{"formula": "TbIrGe2", "sg": "Immm", "case": "(001) surface, ending in 2 Tb over 2 Ge", "xc": "r²SCAN", "E_vac − EF [eV]": 2.37}
{"formula": "bunsenite (nickel oxide)", "case": "(1 0 0) facet, NiO-terminated, with NiO beneath", "xc": "r2SCAN+U", "energy of the lowest unoccupied surface state below the CBM [eV]": 0.49, "scalar surface stress ½ Tr f (positive if tensile) [N/m]": 3.6}
{"formula": "YPtSb", "sg": "F-43m", "case": "Sn on Sb's site, in the growth that favours it most", "xc": "r2SCAN with HSE06 band edges", "remark": "Its formation energy is below zero at every Fermi level, so either the crystal takes up this defect in bulk, or a competing phase that would limit it isn't listed", "formation energy in the 0 charge state with the Fermi level at the valence band maximum [eV]": -0.13, "formation energy in the -1 charge state with the Fermi level at the valence band maximum [eV]": -0.11}
{"formula": "In7GaP8", "sg": "F-43m", "case": "In vacancy, site 4a at 0 0 0", "xc": "r2SCAN+rVV10 with HSE06 band edges", "remark": "further charges may be stable", "transition level ε(3-/+) measured from the VBM [eV]": 1.16, "transition level ε(3-/+) measured down from the CBM [eV]": 0.25}
{"formula": "bronze-phase titanium dioxide", "case": "fluorine at the oxygen position, Wyckoff 4i, at 0.13 0 0.5 in direct coordinates", "xc": "r2SCAN with HSE06 band edges", "remark": "further charges may be stable", "zero-phonon line energy E_ZPL for capture of a hole by the defect with charge 0 [eV]": 3.85, "relaxation energy for hole capture in charge state 0 [eV]": 0.71, "average phonon energy for hole capture in charge state 0 [meV]": 93, "lower bound on the Huang–Rhys factor S for hole capture in charge state 0": 7.7, "classical NMP hole-capture barrier (initial charge state 0) [eV]": 3.45, "luminescence peak if a centre of charge 0 captures a hole radiatively [eV]": 3.13}
{"formula": "HoRh2Si2", "sg": "I4/mmm", "case": "(001) surface, ending in half a plane of Ho over Si", "xc": "r²SCAN", "scalar surface stress ½ Tr f (positive if tensile) [N/m]": 0.5}
{"formula": "RbBSe3", "sg": "P21/c", "case": "nitrogen at the selenium position, 4e site (0.04, 0.69, 0.86)", "xc": "HSE", "transition level ε(0/+) measured from the VBM [eV]": 0.07, "transition level ε(0/+) measured down from the CBM [eV]": 2.43, "transition level ε(-/0) measured from the VBM [eV]": 0.88, "transition level ε(-/0) measured down from the CBM [eV]": 1.62}
{"formula": "Bi2Cu3O8", "sg": "P21/c", "case": "(100) surface, ending in O over O and Bi", "xc": "r²SCAN", "E_vac − EF [eV]": 6.40}
{"formula": "barium zirconate", "sg": "R-3c", "case": "nitrogen at the oxygen position, at the allowed chemical potentials that minimize its formation energy", "xc": "r2SCAN with HSE06 band edges", "remark": "further charges may be stable", "defect formation energy at mid-gap [eV]": 1.47}
{"formula": "In2Se3", "sg": "Cc", "case": "Se vacancy, site 4a at 0.12 0.42 0.35, in the growth that favours it most", "xc": "r2SCAN+rVV10 with HSE06 band edges", "formation energy in the +2 charge state with the Fermi level at the valence band maximum [eV]": 0.64, "formation energy in the +1 charge state with the Fermi level at the valence band maximum [eV]": 1.43, "formation energy in the 0 charge state with the Fermi level at the valence band maximum [eV]": 0.55, "formation energy in the -1 charge state with the Fermi level at the valence band maximum [eV]": 2.28, "formation energy in the -2 charge state with the Fermi level at the valence band maximum [eV]": 4.07}
{"formula": "C2H10F10N2Np2", "sg": "C2/c", "case": "(1 0 0) facet, F-terminated, with 2 F beneath and, on the other side, H-terminated, with F beneath", "xc": "r2SCAN+rVV10", "avg. surface energy γs [J/m^2]": 0.60, "energy of the lowest unoccupied surface state below the CBM [eV]": 0.18, "average isotropic surface stress (positive = tensile) [N/m]": 0.8}
{"formula": "CuBe2GaSe4", "sg": "I-42m", "case": "(1 0 1) facet, terminated by a half layer of Cu, with Se beneath, from the bulk band edges", "xc": "HSE", "EA [eV]": 3.02}
{"formula": "Bi0.25Nb1.75O5", "sg": "C2/c", "case": "disordered solid solution", "xc": "HSE", "calculated E_gap [eV]": 2.95}
{"formula": "MgIrGa2", "sg": "P21/c", "case": "Mg_{i} diffusion, path: the easiest", "xc": "HSE06 on a learned potential's paths", "diffusion energy barrier [eV]": 0.52}
{"formula": "HfTiS6", "sg": "Pm", "xc": "r2SCAN+rVV10", "calculated Eg (1L) [eV]": 0.84, "calculated monolayer band gap with spin-orbit coupling [eV]": 0.83}
{"formula": "YNiAl2", "sg": "Cmcm", "case": "(0 1 0) facet, Y-terminated, with 2 Al beneath", "xc": "r²SCAN", "perpendicular relaxation of the outermost yttrium atoms away from the slab's central plane [angstrom]": -0.17}
{"formula": "Bi2Si2O7", "sg": "C2/m", "case": "tin at the bismuth position, at the allowed chemical potentials that minimize its formation energy", "xc": "r2SCAN with HSE06 band edges", "formation energy in the +1 charge state with the Fermi level at the valence band maximum [eV]": -1.54, "formation energy in the -1 charge state with the Fermi level at the valence band maximum [eV]": 3.01}
{"formula": "triclinic CaSi2O5", "case": "(1 0 0) facet, O-terminated, with Si, O and O beneath, from the bulk band edges", "xc": "HSE", "E_vac − E_VBM [eV]": 8.12}
{"formula": "HgCd2O3", "sg": "R-3m", "case": "mercury vacancy", "xc": "r2SCAN with HSE06 band edges", "remark": "further charges may be stable", "no. of unpaired e⁻ (charge +2)": 2, "no. of unpaired e⁻ (charge +1)": 1}
{"formula": "hcp Ru", "sg": "P63/mmc", "case": "dilute Ge solute", "xc": "r²SCAN", "remark": "it replaces Ru", "solution energy relative to the elemental solute [eV]": 0.27, "enthalpy of solution at saturation [eV]": 0.82, "volume change [Å³ per solute atom]": 1.0, "maximum binding energy between the solute and a neighbouring vacancy [eV]": 0.45}
{"formula": "Ca3Si2P4", "sg": "P21/c", "case": "(100) surface, ending in Ca (out of CaSi) over half a plane of P, Si, 2 Ca, Si (out of CaSi) and P, from the bulk band edges", "xc": "HSE", "EA [eV]": 0.47}
{"formula": "UHf2S6", "sg": "C2/m", "xc": "r2SCAN+rVV10", "magnetization [T]": 0.11, "spin polarization at the Fermi level [%]": 100}
{"formula": "HgZnS2", "sg": "P-4m2", "case": "S on Zn's site", "xc": "r2SCAN with HSE06 band edges", "no. of unpaired e⁻ (charge +2)": 0.00, "no. of unpaired e⁻ (charge +1)": 1, "no. of unpaired e⁻ (charge 0)": 0.00, "no. of unpaired e⁻ (charge -1)": 1, "no. of unpaired e⁻ (charge -2)": 0.00}
{"formula": "Be2TeSe", "sg": "I-42d", "case": "fluorine at the selenium position", "xc": "r2SCAN with HSE06 band edges", "no. of unpaired e⁻ (charge +1)": 0.00, "no. of unpaired e⁻ (charge 0)": 1, "no. of unpaired e⁻ (charge -1)": 0.00}